Computed values

formula; symmetry; theory; remark; phonon-limited electrical resistivity along a at 673 K [μΩ cm]; c-axis phonon-limited resistivity at 673 K [μΩ cm]; average electrical resistivity over crystal directions at 673 K, phonon scattering only [μΩ cm]
Cu3Mg2Si; P63/mmc; r²SCAN + Boltzmann transport; this method missed its lab check; 25.0; 11.0; 17.6
alpha-MoSi2; -; RPBE + Boltzmann transport; the same calculation in r2SCAN missed its lab check; 53.2; 34.8; 45.2